{"formula": "(100)-oriented Ba2Cu2Cd2S5 surface", "sg": "C2/m", "case": "13.2 Å thick film", "xc": "DFT-PBEsol", "surface energy [J/m2]": 0.5}
{"formula": "(100)-oriented Ta4Co5 surface", "sg": "I4/mmm", "case": "4.0 Å thick film", "xc": "EAM (force field)", "surface energy [J/m2]": 2.3}
{"formula": "(110)-oriented MgSc2Ir surface", "sg": "Fm-3m", "case": "7.0 Å thick film", "xc": "MACE-MPA-0 (machine-learned potential)", "surface energy [J/m2]": 1.0}
{"formula": "(110)-oriented Nb8W2Mo surface", "sg": "C2/m", "case": "8.5 Å thick film", "xc": "MS0", "remark": "doubtful: it includes the strain energy of another functional's geometry", "surface energy [J/m2]": 2.8}
{"formula": "(11-20)-oriented BaAgSi surface", "sg": "P63/mmc", "case": "6.6 Å thick film", "xc": "MS0", "remark": "doubtful: it includes the strain energy of another functional's geometry", "surface energy [J/m2]": 0.7}
{"formula": "(100)-oriented CaNiRuGe2 surface", "sg": "I-4m2", "case": "4.0 Å thick film", "xc": "vdW-DF3-opt2", "remark": "doubtful: it includes the strain energy of another functional's geometry", "surface energy [J/m2]": 1.5}
{"formula": "(11-20)-oriented NaZrS2 surface", "sg": "R-3m", "case": "9.1 Å thick film", "xc": "DFT-HSE06", "remark": "doubtful: it includes the strain energy of another functional's geometry", "surface energy [J/m2]": 0.7}
{"formula": "(100)-oriented Y2Sb surface", "sg": "P4/nmm", "case": "8.8 Å thick film", "xc": "DFT-PBEsol", "surface energy [J/m2]": 1.1}
{"formula": "Pd2AgCu3", "sg": "P4/mmm", "case": "(101) surface, 5.7 Å film", "xc": "DFT-r2SCAN", "surface energy [J/m2]": 1.6}
{"formula": "(010)-oriented Ca2N2S surface", "sg": "C2/c", "case": "3.9 Å thick film", "xc": "DFT (LDA)", "remark": "doubtful: it includes the strain energy of another functional's geometry", "surface energy [J/m2]": 0.9}
{"formula": "HgZn4SeTe4", "sg": "R3m", "case": "(11-20) surface, 6.4 Å film", "xc": "WC", "remark": "doubtful: it includes the strain energy of another functional's geometry", "surface energy [J/m2]": 0.3}
{"formula": "RbKPtTe2", "sg": "Imm2", "case": "(100) surface, 10.0 Å film", "xc": "TM", "remark": "doubtful: it includes the strain energy of another functional's geometry", "surface energy [J/m2]": 0.8}
{"formula": "(100)-oriented rubidium difluoroiodate surface", "sg": "Pca21", "case": "4.2 Å thick film", "xc": "DFT-r2SCAN", "surface energy [J/m2]": 0.2}
{"formula": "(100)-oriented MgIn2Ga2 surface", "sg": "P4/mbm", "case": "3.6 Å thick film", "xc": "DFT-PBEsol", "surface energy [J/m2]": 0.7}
{"formula": "(010)-oriented ScHfAg surface", "sg": "Pnma", "case": "9.5 Å thick film", "xc": "r²SCAN+D3(BJ)-ATM", "surface energy [J/m2]": 1.8}
{"formula": "(100)-oriented MgAuZn2 surface", "sg": "I-4m2", "case": "12.2 Å thick film", "xc": "rev-vdW-DF2", "remark": "doubtful: it includes the strain energy of another functional's geometry", "surface energy [J/m2]": 1.0}